Ru(0001), with a full layer of H in fcc hollows, surface Ru atom (bonded to 2 H and 9 Ru, and to O of the adsorbate; level with the adsorbate-free surface's top heavy atom; one of 3 alike) beside reacted atomic O (turned into OH (with H from the slab, on Ru)), coverage 0.99 per nm² by PBEsol ΔSCF on r²SCAN+rVV10 geometries (remark: other products may be lower) → ruthenium 3d5/2 electron binding energy below the Fermi level after calibration against a single experimental peak 279.97 eV, Ru 3d5/2 core-level shift with respect to the substrate line -0.02 eV
clean (110)-oriented RuAl surface, surface Ru atom (bonded to 6 Al and 4 Ru, and to C and W of the adsorbate; 0.1 Å above the adsorbate-free surface's top heavy atom; one of 2 alike) beside reacted W(CO)6 (split into C4O4W (on Al and Ru) and 2 × CO (on Ru)), surface concentration Γ = 1.00 nm⁻² by r²SCAN ΔSCF on r²SCAN+rVV10 geometries (remark: its lab check passed, but had no case like this; its calibration, in a metal, may not carry over; other products may be lower) → ruthenium 3d5/2 electron binding energy below the Fermi level after calibration against a single experimental peak 279.16 eV